DFT results

At the r2SCAN with HSE06 band edges level, the Va_O defect in HfSnO₄ in No. 65 (Wyckoff 4i, at 0 0.31 0 in direct coordinates) shows an unpaired-electron count n_unp at a net charge of +2 of 0.00, an unpaired-electron count n_unp at a net charge of +1 of 1, an unpaired-electron count n_unp at a net charge of 0 of 0.00 and an unpaired-electron count n_unp at a net charge of -1 of 1.
According to r2SCAN with HSE06 band edges, the S_O defect in Ca₄P₆O₁₉ in No. 2 (Wyckoff 2i, at 0.18 0.97 0.44 in direct coordinates) has an unpaired-electron count n_unp at a net charge of +2 of 0.00, an unpaired-electron count n_unp at a net charge of +1 of 1, an unpaired-electron count n_unp at a net charge of 0 of 0.00 and an unpaired-electron count n_unp at a net charge of -2 of 0.00.